Computed values

HSE06 run on MgZn2N2 (space group P-3m1) finished: enthalpy of formation = -0.2 eV/atom
LDA run on ZnPb3STe2Se (space group Pm) finished: enthalpy of formation = -0.4 eV/atom
r2SCAN+rVV10 run on VFr2OF5 (space group I4mm) (remark: doubtful: it includes the strain energy of another functional's geometry) finished: enthalpy of formation = -3.1 eV/atom
r2SCAN run on Ta2Cd2O7 (space group Fd-3m) finished: enthalpy of formation = -2.5 eV/atom
r2SCAN+D3(BJ)-ATM+SOC run on CuRb2Cs3Sb2 (space group R-3m) finished: enthalpy of formation = -0.5 eV/atom
r2SCAN run on PdNb6Ta5 (space group Immm) finished: enthalpy of formation = 0.0 eV/atom
PBEsol run on Ba2SrSnO (space group P4/mmm) finished: enthalpy of formation = -1.5 eV/atom
LDA run on L12 Ni3Ge (space group Pm-3m) finished: enthalpy of formation = -0.3 eV/atom; vs observed: formation enthalpy = -117 kJ/mol
r2SCAN+rVV10 run on Mo6C5 (space group C2/m) finished: enthalpy of formation = 0.0 eV/atom
HSE06 run on SnZn2Se4 (space group P-42m) finished: enthalpy of formation = -0.6 eV/atom
r2SCAN+D3(BJ)-ATM run on Rb2CdFCl3 (space group Immm) finished: enthalpy of formation = -2.2 eV/atom
PBEsol run on Bi4Co2Sc5Zr4Hf3 (space group Amm2) finished: enthalpy of formation = -0.4 eV/atom